Sc3Ni3Zn (#63) was studied in r²SCAN with the coupling to phonons, where its Sommerfeld coefficient γ (r2SCAN, SOC-corrected where applicable) equals 12.09 mJ/(mol K²). Within Eliashberg theory (on r²SCAN's linear response, with PBEsol's spin-orbit correction), Th5Ge4As (#71) is found to have a Sommerfeld coefficient γ (r2SCAN, SOC-corrected where applicable) of 12.35 mJ/(mol K²), an anisotropic Eliashberg Tc (r2SCAN, with any spin-orbit correction) of 0.0 K, an electron-phonon coupling parameter λel-ph of 0.25, a superconducting transition temperature from isotropic Eliashberg theory of 0.0 K, a r2SCAN λ⟨ω²⟩ with spin-orbit correction where applied of 72 meV² and an ω_log (r2SCAN, with any SOC correction) of 15.1 meV. AgSe2 (#58) was studied in r²SCAN with the coupling to phonons, where its Sommerfeld coefficient γ (r2SCAN, SOC-corrected where applicable) equals 4.90 mJ/(mol K²). Within Eliashberg theory (on r²SCAN's linear response, with PBEsol's spin-orbit correction), Y4Pt3Ga (Pmm2) is found to have a Sommerfeld coefficient γ (r2SCAN, SOC-corrected where applicable) of 17.65 mJ/(mol K²), an anisotropic Eliashberg Tc (r2SCAN, with any spin-orbit correction) of 0.5 K, an electron-phonon coupling parameter λel-ph of 0.43, a superconducting transition temperature from isotropic Eliashberg theory of 0.3 K, a clean-limit London penetration depth (r2SCAN, with any spin-orbit correction) of 71 nm and an intrinsic coherence length ξ0 (r²SCAN, SOC-corrected where applicable) of 1137 nm. SrLa2Ga6 (#191) was studied in r²SCAN with the coupling to phonons, where its Sommerfeld coefficient γ (r2SCAN, SOC-corrected where applicable) equals 17.32 mJ/(mol K²). Zr5Pb3O (P63/mcm) was studied in Eliashberg theory (on r²SCAN's linear response, with PBEsol's spin-orbit correction), where its Sommerfeld coefficient γ (r2SCAN, SOC-corrected where applicable) equals 29.88 mJ/(mol K²), its anisotropic Eliashberg Tc (r2SCAN, with any spin-orbit correction) equals 14.6 K, its electron-phonon coupling parameter λel-ph equals 1.05, its superconducting transition temperature from isotropic Eliashberg theory equals 11.4 K, its λL (clean limit) equals 104 nm and its intrinsic coherence length ξ0 (r²SCAN, SOC-corrected where applicable) equals 15 nm. Within r²SCAN with the coupling to phonons, Nb7B4C4 (#71) is found to have a Sommerfeld coefficient γ (r2SCAN, SOC-corrected where applicable) of 9.48 mJ/(mol K²). Within Eliashberg theory (on r²SCAN's linear response, with PBEsol's spin-orbit correction), NiPd2Te2 (#72) is found to have a Sommerfeld coefficient γ (r2SCAN, SOC-corrected where applicable) of 7.74 mJ/(mol K²), an anisotropic Eliashberg Tc (r2SCAN, with any spin-orbit correction) of 0.2 K, an electron-phonon coupling parameter λel-ph of 0.403, an isotropic Eliashberg Tc (r2SCAN, SOC-corrected where applicable) of 0.2 K, a clean-limit London penetration depth (r2SCAN, with any spin-orbit correction) of 69 nm and an intrinsic coherence length ξ0 (r²SCAN, SOC-corrected where applicable) of 2230 nm.